formula & space group & case & functional & displacement of the Sc atom from the lattice site (charge +1) [Å] \\
\hline
HfZrO4 & Cmmm & Sc on Hf's site & DD-RSH-CAM & 0.24 \\